oxygen vacancy near the interface of germanium (001) with GeO2, 1.9 Å into the amorphous GeO2 from interface 1, total charge +1, reaction: Ge-H-Ge → Ge-Ge + H on a nearby anion by r²SCAN (remark: one path at one site in one model; not checked against measurements) -> activation energy of the forward reaction 1.58 eV
4H-carborundum, carbon-titanium pair (C_i–Ti_Si), ground-state configuration in each charge state by HSE06 (remark: not checked against measurements) -> relaxation volume for q = +2, E_F at the VBM 14.3 Å^3, charge-state +2 relaxation volume, Fermi level pinned to the conduction band edge 15.1 Å^3, biaxial strain coefficient of the formation energy ((001) plane, tensile strain positive) in charge state +2, Fermi energy at the valence-band maximum -613 meV/%, minimum ∂E_form/∂ε over orientations, uniaxial tension along [100] with lateral relaxation, charge state +2, Fermi level at E_v -261 meV/%, max. dE_f/dε over orientations (uniaxial stress ∥ [100], tensile ε > 0, q = +2, E_F = E_VBM) -205 meV/%
an Al vacancy near the interface of SiO2 on the polar faces of Al0.25Ga0.75N, 3.9 Å into the Al0.25Ga0.75N from interface 2, the N face, (000-1), of Al0.25Ga0.75N against SiO2, at a site bonded to 4 N by r²SCAN (remark: one site in one model; shallow levels aren't counted; the defect moves or rebonds away from this site) -> preferred charge state in the p-type limit (Fermi level at the Al0.25Ga0.75N VBM) 3 e, q (E_F at Al0.25Ga0.75N CBM) -3 e
magnesium monoxide (space group Fm-3m), iron interstitial, q = +3, 2S = 5, no scattering by free electrons or holes by PBEsol (partly with r²SCAN force constants) + T-matrix and Boltzmann transport (remark: the same calculation in r2SCAN missed its lab check on dopants that give free carriers; the defect's scattering is probably a little low; leaves out scattering by the defect's spin or reorientation) -> κ_ph (T = 300 K, n_def = 1 × 10¹⁷ cm⁻³) 54.1 W/(m·K), lattice thermal conductivity at 300 K for a defect concentration of 1 × 10¹⁸ cm⁻³ 53.4 W/(m·K), κ_L at 300 K with 1 × 10¹⁹ defects/cm³ 48.2 W/(m·K), κ_latt(300 K) at a defect concentration of 1×10²⁰ cm⁻³ 29.3 W/(m·K), κ_ph (T = 300 K, n_def = 1 × 10²¹ cm⁻³) 11.1 W/(m·K)
tetragonal germanium(IV) oxide, antimony-fluorine pair (Sb_Ge–F_O), q = 0 by r²SCAN -> net Bader charge of one oxygen atom located 2.2 Å from the centre of the defect -1.30 e, net Bader charge of one germanium atom located 2.3 Å from the centre of the defect 2.61 e, avg. Bader charge (2 O sites, 2.4 Å from defect center) -1.30 e, net Bader charge of one germanium atom located 2.6 Å from the centre of the defect 2.59 e, avg. Bader charge (3 O sites, 2.7 Å from defect center) -1.30 e, avg. Bader charge (2 O sites, 2.8 Å from defect center) -1.29 e
InP (space group F-43m), Si on P's site at the P core of the 90° Shockley partial, Burgers vector 1/6⟨112⟩, line along ⟨110⟩, glide plane (111), core structure: glide set, with the double-period reconstruction, one defect per 16.7 Å of line by r²SCAN (remark: this method missed its lab check in Si; includes the potential of a charged line, which depends on the cell) -> binding energy to the dislocation in charge state -1 (positive = attractive) 1.08 eV
calcium difluoride (space group Fm-3m), vacancy-scandium pair (v_Ca–Sc_Ca), minimum-energy geometry along the jump path by r²SCAN (remark: not checked against measurements) -> relaxation volume for q = -1, E_F at the VBM 1.4 Å^3, charge-state -1 relaxation volume, Fermi level pinned to the conduction band edge -9.3 Å^3
surface-fluorinated monoclinic HfO2(-111) (F areal density 18.3 nm⁻²), one impact of a neutral 25 eV Kr atom, impinging normally, impact parameters 1.14 Å (F, 1.0 Å above the top) and 1.30 Å (Hf, 0.5 Å below the top), slab 0 K by r²SCAN molecular dynamics (remark: not checked against measurements; one trajectory, not a mean) -> number of slab bonds broken and not re-formed between the remaining atoms after relaxation 1, new-bond count of the slab between retained atoms, after relaxing 0.00